Computed values

CuHg$_{2}$AlTe$_{4}$ in No. 31, Ni$_{Al}$, 1 in 4 by hybrid DFT (HSE06) (remark: doubtful: it includes the strain energy of another functional's geometry) => energy of substitution 2.32 eV
Sr3Al2Si2 in Immm, Sn substituting for Si, 5.56% Sn by DFT (PBEsol) => D(E) averaged from about 0.4 eV below to about 0.4 eV above E$_{F}$ 0.360 states/eV per atom
Ir4CuNi3 in Fmm2 by TM (remark: doubtful: it includes the strain energy of another functional's geometry) => enthalpy of mixing ΔH$_{mix}$ from the Pmmn end members IrNi and IrCu 6.397 meV per atom
Co$_{2}$IrPdSi$_{2}$ in No. 115 by DFT (PBEsol) => average volume per atom 13.4 Å³/atom
Pt$_{3}$Ni$_{5}$ in No. 123, (110)-oriented surface, 5.6 Å film by hybrid DFT (HSE06) (remark: doubtful) => E$_{vac}$ − E$_{F}$ 4.73 eV
La$_{5}$Ga$_{4}$Al in No. 123, (101)-oriented surface, 10.9 Å film by DFT (PBEsol) => D(E) averaged from about 0.2 eV below to about 0.2 eV above E$_{F}$ 0.801 states/eV per atom
Ti$_{4}$Ag$_{3}$ in No. 139, (110)-oriented surface, 4.1 Å film by DFT (PBEsol) => E$_{vac}$ − E$_{F}$ 3.93 eV
Mg$_{4}$La$_{2}$PtPd in No. 38, (010)-oriented surface, 8.5 Å film by WC (remark: doubtful: it includes the strain energy of another functional's geometry) => surface energy per unit area 1.18 J m⁻²